Ac3Au11 (space group Immm) by r²SCAN+rVV10 => magnetic moment 0.00 μB/atom
La7Cu16ZrO32 (space group P1) by r²SCANh (remark: the magnetic order is undecided) => magnetic moment 0.05 μB/atom
MgC (space group Fm-3m) by DFT (r2SCAN) => magnetic moment 0.00 μB/atom
Sr8Y3Cu8GaNb4O32 (space group Imm2) by r²SCAN+U => magnetic moment 0.00 μB/atom